DFT results

amorphous indium gallium zinc oxide with an atomic ratio of In:Ga:Zn = 1:1:4, In atom (neighbours O at 2.02, 2.05 and 2.07 Å; nearest metal Zn at 3.10 Å; 1.91 Å from the defect) with the most spin in its sphere at an O vacancy (charge +1; the missing O was bonded to 1 In and 2 Zn; nearest metals Zn at 1.8 Å, In at 1.9 Å, Zn at 1.9 Å, Zn at 2.9 Å and In at 3.0 Å) / HSE06 on r2SCAN geometries (remark: not checked against measurements; a learned potential made the glass; this method's Ga and In couplings were 30 to 70% too small in two measured radicals; the isotropic part lacks core polarization; this form is never the stable one in HSE06) / ¹¹⁵In Fermi contact hyperfine coupling 1287 MHz / weakest principal hyperfine coupling to the indium-115 nucleus 1212 MHz / principal ¹¹⁵In hyperfine coupling constant of intermediate magnitude 1214 MHz / principal ¹¹⁵In hyperfine coupling constant of greatest magnitude 1436 MHz
the reaction Mo(C6H6)2* → Mo(C6H6)* + C6H6* on Mo(110) / harmonic transition-state theory on rev-vdW-DF2 (remark: this method missed its lab check on barriers; the path may rise further; only an estimate, as no saddle converged) / log10 kf(200 °C) in s⁻¹ 11.4 / log10 kf(300 °C) in s⁻¹ 11.5 / log10 kf(400 °C) in s⁻¹ 11.6 / log10(k_rev/s⁻¹) at 300 °C, per site at unit coverages -18.0 / log10 of the reactive sticking probability at 300 °C 0.0